ωB97M-V/SMD//B3LYP-D4 gives the fourth transition state in the aqueous cleavage of the Ge-O bond of Ge(OH)F2-OSiH3 (a cluster model of SiGe's oxide) by water (3 further explicit waters, in pure water, associative path; at this point: H transfer) a Ge-O Wiberg bond order (bond to the leaving group) of 0.47, an IAO atomic charge at the Ge centre of 1.77 e and an IAO atomic charge on the departing O atom of -0.89 e. ωB97M-V/SMD//B3LYP-D4 predicts that the intermediate in the aqueous cleavage of the Ge-O bond of Ge(GeH3)2(OH)-OGeH3 (a cluster model of germanium's native oxide) by acid hydrolysis with H3O⁺ (3 further explicit waters, etchant at 1 mol/L, associative path; at this point: adduct) has a Ge-O Wiberg bond order (bond to the leaving group) of 0.49, an IAO atomic charge at the Ge centre of 0.86 e and an IAO atomic charge on the departing O atom of -0.77 e. ωB97M-V/SMD//B3LYP-D4 gives the intermediate in the aqueous cleavage of the Ge-O bond of Ge(OH)3-OSiH3 (a cluster model of SiGe's oxide) by water (1 further explicit water, in pure water, associative path; at this point: adduct) a Ge-O Wiberg bond order (bond to the leaving group) of 0.64, an IAO atomic charge at the Ge centre of 1.74 e and an IAO atomic charge on the departing O atom of -1.00 e.